a-Si3N4 with 4.3 NH2/nm² and 4.3 NH/nm², reaction [C7H5O2]* + MoCl5 → Cl* + [C7H5O2]MoCl4 at a full inhibitor layer of benzoic acid (bound by PhCOOH + NH2* → C7H5O2* + NH3; 4.3 per nm²), slab cell with a surface area of 1.16 nm² | rev-vdW-DF2//r²SCAN+rVV10 (remark: not checked against measurements; from a constrained structure, not a true saddle; its edge-sharing tetrahedra may be unusually reactive; one patch of a glass that a learned potential made; the slab has a lower form) | ETS − E(separated reactants) 3.69 eV | activation barrier relative to the adsorbed state 4.28 eV